Simulation summary

methylated amorphous SiO₂ as a model for SiOCH, with 2.8 Si–CH₃ nm⁻² and 1.4 OH nm⁻², 1,3-diisopropylimidazol-2-ylidene adsorbed, 1.45 nm² cell by transition-state theory on rev-vdW-DF2//r2SCAN+rVV10 (remark: not checked against measurements; one patch of a glass that a learned potential made; the slab may have a lower form) → Arrhenius activation energy of molecular desorption at 250 °C 0.72 eV, base-10 logarithm of the rate constant for desorption of the intact molecule in s⁻¹ at 150 °C 10.0, base-10 logarithm of the rate constant for desorption of the intact molecule in s⁻¹ at 250 °C 11.7, base-10 logarithm of the rate constant for desorption of the intact molecule in s⁻¹ at 350 °C 12.8
amorphous HfO₂ film surface with an areal OH density of 6.7/nm², H2O adsorbed on a full inhibitor layer of acetylacetone (enol) (bound by Hacac + OH* → C5H7O2* + H2O; 3.3 per nm²), 1.19 nm² cell by transition-state theory on ωB97M-V//r2SCAN+rVV10 (remark: r2SCAN+rVV10 missed its lab check on layers' densities and losses; one patch of a glass that a learned potential made) → Arrhenius activation energy of molecular desorption at 250 °C 0.80 eV, base-10 logarithm of the rate constant for desorption of the intact molecule in s⁻¹ at 150 °C 6.5, base-10 logarithm of the rate constant for desorption of the intact molecule in s⁻¹ at 250 °C 8.4, base-10 logarithm of the rate constant for desorption of the intact molecule in s⁻¹ at 350 °C 9.6, base-10 logarithm of the rate constant for desorption of the intact molecule in s⁻¹ at 450 °C 10.5
bare TiN(100), bis(ethylcyclopentadienyl)ruthenium adsorbed, 1.16 nm² cell by transition-state theory on r2SCAN+rVV10 (remark: not checked against measurements; its electronic state is in doubt) → Arrhenius activation energy of molecular desorption at 250 °C 1.01 eV, log10 A (s⁻¹), molecular desorption, 250 °C 17.9, base-10 logarithm of the rate constant for desorption of the intact molecule in s⁻¹ at 150 °C 5.9, base-10 logarithm of the rate constant for desorption of the intact molecule in s⁻¹ at 250 °C 8.2, base-10 logarithm of the rate constant for desorption of the intact molecule in s⁻¹ at 350 °C 9.8, base-10 logarithm of the rate constant for desorption of the intact molecule in s⁻¹ at 450 °C 10.9
β-Si₃N₄(0001) with surface group densities of 6.0 nm⁻² (OH) and 6.0 nm⁻² (NH), (2,4-dimethylpentadienyl)(ethylcyclopentadienyl)ruthenium adsorbed, 1.50 nm² cell by transition-state theory on ωB97M-V//r2SCAN+rVV10 (remark: not checked against measurements; the slab has a lower form) → Arrhenius activation energy of molecular desorption at 250 °C 0.98 eV, base-10 logarithm of the rate constant for desorption of the intact molecule in s⁻¹ at 150 °C 6.3, base-10 logarithm of the rate constant for desorption of the intact molecule in s⁻¹ at 250 °C 8.6, base-10 logarithm of the rate constant for desorption of the intact molecule in s⁻¹ at 350 °C 10.1, base-10 logarithm of the rate constant for desorption of the intact molecule in s⁻¹ at 450 °C 11.1
bare Ru(0001) surface, tetrakis(tert-butoxo)hafnium adsorbed on a full inhibitor layer of bis(dimethylamino)dimethylsilane (bound by SiMe2(NMe2)2 → SiC6H17N2* + ½ H2; 1.9 per nm²), less one molecule per cell,, 1.57 nm² cell by transition-state theory on r2SCAN+rVV10 (remark: not checked against measurements; with estimated vibrations) → Arrhenius activation energy of molecular desorption at 250 °C 1.32 eV, log10 A (s⁻¹), molecular desorption, 250 °C 20.8, base-10 logarithm of the rate constant for desorption of the intact molecule in s⁻¹ at 150 °C 5.1, base-10 logarithm of the rate constant for desorption of the intact molecule in s⁻¹ at 250 °C 8.1, base-10 logarithm of the rate constant for desorption of the intact molecule in s⁻¹ at 350 °C 10.1
native oxide of tungsten, modeled as amorphous WO₃ with 4.1 OH per nm², tetrakis(dimethylamido)hafnium adsorbed on a full inhibitor layer of bis(dimethylamino)dimethylsilane (bound by SiMe2(NMe2)2 + 2 H* → SiC4H13N* + C2H7N; 2.0 per nm²), less one molecule per cell,, 1.46 nm² cell by transition-state theory on optB88-vdW//r2SCAN+rVV10 (remark: not checked against measurements; one patch of a glass that a learned potential made; with estimated vibrations) → Arrhenius activation energy of molecular desorption at 250 °C 1.09 eV, base-10 logarithm of the rate constant for desorption of the intact molecule in s⁻¹ at 150 °C 6.0, base-10 logarithm of the rate constant for desorption of the intact molecule in s⁻¹ at 250 °C 8.6, base-10 logarithm of the rate constant for desorption of the intact molecule in s⁻¹ at 350 °C 10.2
bare W(110) surface, (cyclopentadienyl)tris(dimethylamido)hafnium adsorbed on a full inhibitor layer of trimethoxy(propyl)silane (bound by Si(nPr)(OMe)3 → SiC5H13O2* + CH2O* + ½ H2; 2.0 per nm²), 1.48 nm² cell by transition-state theory on r2SCAN+rVV10 (remark: not checked against measurements; with estimated vibrations) → Arrhenius activation energy of molecular desorption at 250 °C 0.81 eV, log10 A (s⁻¹), molecular desorption, 250 °C 19.1, base-10 logarithm of the rate constant for desorption of the intact molecule in s⁻¹ at 150 °C 9.5, base-10 logarithm of the rate constant for desorption of the intact molecule in s⁻¹ at 250 °C 11.4, base-10 logarithm of the rate constant for desorption of the intact molecule in s⁻¹ at 350 °C 12.6
bare Cu(111) surface, RuO4 adsorbed on a full inhibitor layer of HCOOH (bound by HCOOH → CHO2* + ½ H2; 6.7 per nm²), 1.48 nm² cell by transition-state theory on optB88-vdW//r2SCAN+rVV10 (remark: not checked against measurements; the inhibitors move aside, over an unknown barrier; with estimated vibrations) → Arrhenius activation energy of molecular desorption at 250 °C 1.09 eV, base-10 logarithm of the rate constant for desorption of the intact molecule in s⁻¹ at 150 °C 4.1, base-10 logarithm of the rate constant for desorption of the intact molecule in s⁻¹ at 250 °C 6.6, base-10 logarithm of the rate constant for desorption of the intact molecule in s⁻¹ at 350 °C 8.2
amorphous Al2O3 with 7.2 OH per nm², H2O adsorbed on a full inhibitor layer of aniline (bound by aniline + OH* → C6H6N* + H2O; 4.5 per nm²), 1.11 nm² cell by transition-state theory on HSE06-D3(BJ)//r2SCAN+rVV10 (remark: r2SCAN+rVV10 missed its lab check on layers' densities and losses; one patch of a glass that a learned potential made; the slab has a lower form) → Arrhenius activation energy of molecular desorption at 250 °C 0.76 eV, base-10 logarithm of the rate constant for desorption of the intact molecule in s⁻¹ at 150 °C 7.9, base-10 logarithm of the rate constant for desorption of the intact molecule in s⁻¹ at 250 °C 9.6, base-10 logarithm of the rate constant for desorption of the intact molecule in s⁻¹ at 350 °C 10.8, base-10 logarithm of the rate constant for desorption of the intact molecule in s⁻¹ at 450 °C 11.6
bare Si0.5Ge0.5(100), with buckled dimers (p(2×2)), (tert-butyl)phosphine adsorbed, 1.22 nm² cell by transition-state theory on r2SCAN+rVV10 (remark: not checked against measurements; one random arrangement of the alloy) → Arrhenius activation energy of molecular desorption at 250 °C 1.67 eV, log10 A (s⁻¹), molecular desorption, 250 °C 17.3, base-10 logarithm of the rate constant for desorption of the intact molecule in s⁻¹ at 150 °C -2.6, base-10 logarithm of the rate constant for desorption of the intact molecule in s⁻¹ at 250 °C 1.2, base-10 logarithm of the rate constant for desorption of the intact molecule in s⁻¹ at 350 °C 3.8, base-10 logarithm of the rate constant for desorption of the intact molecule in s⁻¹ at 450 °C 5.6
Cu native-oxide surrogate, Cu₂O(100) with 5.6 bridging OH per square nanometer, bis(ethylcyclopentadienyl)ruthenium adsorbed on a full inhibitor layer of acetic acid (bound by AcOH + OH* → C2H3O2* + H2O; 5.6 per nm²), less one molecule per cell,, 1.43 nm² cell by transition-state theory on HSE06-D3(BJ)//r2SCAN+rVV10 (remark: not checked against measurements; with estimated vibrations) → Arrhenius activation energy of molecular desorption at 250 °C 0.68 eV, base-10 logarithm of the rate constant for desorption of the intact molecule in s⁻¹ at 150 °C 10.1, base-10 logarithm of the rate constant for desorption of the intact molecule in s⁻¹ at 250 °C 11.7, base-10 logarithm of the rate constant for desorption of the intact molecule in s⁻¹ at 350 °C 12.7
bare Mo(110) surface, MoCl5 adsorbed on a full inhibitor layer of 1,2,4-triazole (bound by triazole → C2H3N3*; 2.6 per nm²), less one molecule per cell,, 1.54 nm² cell by transition-state theory on optB88-vdW//r2SCAN+rVV10 (remark: not checked against measurements; with estimated vibrations) → Arrhenius activation energy of molecular desorption at 400 °C 6.36 eV, base-10 logarithm of the rate constant for desorption of the intact molecule in s⁻¹ at 250 °C -43.2, base-10 logarithm of the rate constant for desorption of the intact molecule in s⁻¹ at 400 °C -29.5, base-10 logarithm of the rate constant for desorption of the intact molecule in s⁻¹ at 550 °C -20.9